Computed values

An O atom (of a hydroxyl; neighbours Ga at 1.93 Å (which has 4 O), Zn at 2.18 Å (3 O), Ga at 2.23 Å (5 O); H at 1.008 Å; 1.01 Å from the defect) at interstitial H (charge -1; as a hydroxyl; nearest metals Ga at 2.4 Å, Ga at 2.6 Å, Zn at 2.6 Å, Ga at 2.7 Å and Zn at 2.9 Å) in amorphous Ga-Zn oxide (Ga:Zn = 5:1) was studied in r2SCAN ΔSCF (remark: a learned potential made the glass; metals trap two of the electrons; includes a lasting rearrangement of the glass; without the cell's charged background, about 0.2 eV higher per unit of positive charge), where its O 1s core-level shift (CLS) from the mean O binding energy in the pristine film equals 1.44 eV.